At the r²SCAN+D4 level, PrIrCl in P-3m1 shows a density of 7.66 g/cm3, an energy relative to competing phases of 46 meV per atom and a DOS at the Fermi level of 0.36 per eV per atom.

According to r²SCAN, ordered Ga0.25Al0.75N in Pm (remark: no self-trapped carrier was found) has a self-trapping energy of the hole polaron of 0.00 eV.